## Sn2Ge5S7 (R-3m)
r2SCAN meta-GGA results
ΔHf: -0.2 eV atom⁻¹

## Ca4NiS6 (R-3c)
SCAN+rVV10 results
ΔHf: -1.8 eV atom⁻¹

## Lu5Cu4Al (P4/mmm)
GGA-PBEsol results
ΔHf: -0.3 eV atom⁻¹

## Hf2Ir2Co2ZnIn (P-4m2)
PET-OMat-S (machine-learned potential) results
ΔHf: -0.5 eV atom⁻¹

## YNi2Mg3 (P6/mmm)
r2SCAN-L results
ΔHf: -0.1 eV atom⁻¹

## BaSnHf2O6 (Pmm2)
GGA-PBEsol results
ΔHf: -3.1 eV atom⁻¹

## MgTiGa2 (P4/mmm)
HSE06 hybrid DFT results
ΔHf: -0.3 eV atom⁻¹

## Ti2MoAl3 (Cmmm)
mBEEF results
ΔHf: -0.4 eV atom⁻¹

## CuSi (Immm)
DFT-LDA results
ΔHf: 0.0 eV atom⁻¹

## MgY2Zn2Cd2 (P1)
PET-OMat-S (machine-learned potential) results
ΔHf: -0.3 eV atom⁻¹

## Fe2NiZnN (P4/mmm)
PET-OMat-S (machine-learned potential) results
ΔHf: -0.2 eV atom⁻¹

## Sr2GeF8 (C2/m)
r2SCAN meta-GGA results
ΔHf: -3.6 eV atom⁻¹

## C3GeSi10 (R3m)
r2SCAN meta-GGA results
ΔHf: 0.4 eV atom⁻¹

## UCu2Ge2 (P4/nmm)
HSE06 hybrid DFT results
remark: doubtful: it includes the strain energy of another functional's geometry
ΔHf: -0.4 eV atom⁻¹

## Nb2Ru5 (R-3m)
PET-OMAD-S (machine-learned potential) results
ΔHf: 0.1 eV atom⁻¹

## C8H24N6NiO4 (P-1)
r2SCAN+rVV10 results
ΔHf: -0.3 eV atom⁻¹